First-principles data

When In1 Ni3 Ru1 Si7 (space group No. 36) (large pair separation) is calculated with HSE12s, the density of states within about 0.4 eV of the Fermi level is 0.208 states/eV per atom.
We ran HSE06 on Au(Cu) in Cu3Au-type PdCu3 (8.33% Au doping) and found that its density of states within about 0.4 eV of the Fermi level is 0.237 states/eV per atom.
When Ti2Mn2VFeAl2 (space group P-4m2) is calculated with PBEsol (remark: doubtful), the density of states within about 0.4 eV of the Fermi level is 0.993 states/eV per atom, the spin polarisation near the Fermi level is -35.10 % and the largest spin moment on one atom is 2.165 μB.
We ran PBEsol on Ti(Si)^× (next to 5 Si, 1 Ti, 3 W and 1 Zr) in Si8 Ti1 W2 Zr1 (space group No. 21) (24-atom supercell) and found that its density of states within about 0.4 eV of the Fermi level is 0.366 states/eV per atom.
When V(O)^× (next to 1 Fe and 1 Mn) in Fe1 Mn1 O6 Sr2 (space group No. 123) (40-atom supercell) is calculated with r²SCAN+rVV10, the density of states within about 0.4 eV of the Fermi level is 0.082 states/eV per atom, the spin polarisation near the Fermi level is 59.48 %, the net spin moment of the cell is 29.97 μB and the largest spin moment on one atom is 3.683 μB.
When a neutral C interstitial in Ta4Nb3VC8 (space group P2/m) (32-atom cell) is calculated with HSE06, the density of states within about 0.4 eV of the Fermi level is 0.281 states/eV per atom.
We ran optB86b-vdW on NbPt5Pd2 (space group I4/mmm) and found that its density of states within about 0.4 eV of the Fermi level is 0.883 states/eV per atom.
We ran r2SCAN on V(Pt)^× (next to 11 Pt and 1 Sb) in Pt8 Sb1 (space group No. 139) (27-atom supercell) and found that its density of states within about 0.4 eV of the Fermi level is 0.916 states/eV per atom.
We ran r²SCAN+rVV10 on Ga(Si) (site 2 of 3) in Ge2 Ru7 Si5 (space group No. 123) (20% Ga doping) and found that its density of states within about 0.4 eV of the Fermi level is 0.194 states/eV per atom.
We ran r2SCAN on Tl substituting for In in Mg6InSn (space group P4/mmm) (1 in 8) (remark: doubtful) and found that its density of states within about 0.4 eV of the Fermi level is 0.423 states/eV per atom.
We ran HSE06 on vanadium replacing Nb (next to 13 Nb and 1 Pd) in Nb2 Pd1 (space group No. 129) (site fraction 1/16) and found that its density of states within about 0.4 eV of the Fermi level is 0.632 states/eV per atom.
When Ta substituting for Ca in CaMgLa2 (space group P4/mmm) (1 in 8) is calculated with LDA, the density of states within about 0.4 eV of the Fermi level is 1.339 states/eV per atom.
We ran optB88-vdW on Cd(Ta) in AlB2-type tantalum diboride (site fraction 1/24) and found that its density of states within about 0.4 eV of the Fermi level is 0.312 states/eV per atom.
We ran PBEsol on fluorite-type nickel disilicide and found that its density of states within about 0.4 eV of the Fermi level is 0.292 states/eV per atom.
We ran HSE06 on V(Ti)^× in S8 Sn1 Ti2 W1 (space group No. 12) (36-atom supercell) and found that its density of states within about 0.4 eV of the Fermi level is 0.201 states/eV per atom.
When V(W)^× (site 1 of 2) in Al3 Mo1 N6 W2 (space group No. 156) (48-atom supercell) is calculated with PBEsol (remark: doubtful: the cells may differ in a second way, such as a distortion that only some of them made, so their differences needn't come from the stated change), the density of states within about 0.4 eV of the Fermi level is 0.400 states/eV per atom, the net spin moment of the cell is 0.000 μB and the largest spin moment on one atom is 0.000 μB.
When Pt5 Rh1 Y2 (space group No. 55) is calculated with r²SCAN+SOC, the density of states within about 0.4 eV of the Fermi level is 0.749 states/eV per atom.
We ran r2SCAN on Zr(Sc) in Al1 Fe3 Sc2 (space group No. 194) (site fraction 1/12) and found that its density of states within about 0.4 eV of the Fermi level is 0.832 states/eV per atom, its spin polarisation near the Fermi level is -36.02 %, its net spin moment of the cell is 28.57 μB and its largest spin moment on one atom is 2.379 μB.
When a neutral Ag vacancy in AgIn4 (space group I4/mmm) (25-atom cell) is calculated with LDA (remark: doubtful), the density of states within about 0.4 eV of the Fermi level is 0.410 states/eV per atom.
When B5 C1 Mo10 (space group No. 3) (small pair separation) is calculated with r²SCAN+D3(BJ)-ATM, the density of states within about 0.4 eV of the Fermi level is 0.508 states/eV per atom.
We ran HSE03 on S10 Sn3 V2 (space group No. 12) and found that its density of states within about 0.4 eV of the Fermi level is 0.107 states/eV per atom, its spin polarisation near the Fermi level is 70.17 % and its largest spin moment on one atom is 1.198 μB.
When Ca(Mg) in Mg1 Rh1 Sb1 (space group No. 216) (site fraction 1/8) is calculated with r²SCAN+D3(BJ), the density of states within about 0.4 eV of the Fermi level is 0.568 states/eV per atom.
When a neutral Al vacancy (next to 6 Al, 3 Mo, 1 Ta and 2 Ti) in TiTaMo2Al8 (space group Imm2) (36-atom cell) is calculated with r2SCAN, the density of states within about 0.4 eV of the Fermi level is 0.531 states/eV per atom.
When B3 Ru2 (space group No. 194) is calculated with TM, the density of states within about 0.4 eV of the Fermi level is 0.207 states/eV per atom.